First-principles data

Sc<sub>2</sub>S<sub>2</sub>Se (space group #119) by PBE0 => calculated minimum direct energy gap 2.078 eV
tungsten molybdenum nitride (WMo<sub>2</sub>N<sub>3</sub>) (space group #164), biaxially strained by -1.6% in the (0001) plane by PET-MAD-S 1.6 (machine-learned potential) => V/N 9.8 Å^3/atom
ordered SnS<sub>1.75</sub>Se<sub>0.25</sub> (space group #160) by PBE => V/N 24.9 Å^3/atom
gallium aluminum phosphide (GaAl<sub>5</sub>P<sub>6</sub>) (space group #8) by PET-MAD-S 1.6 (machine-learned potential) => V/N 20.5 Å^3/atom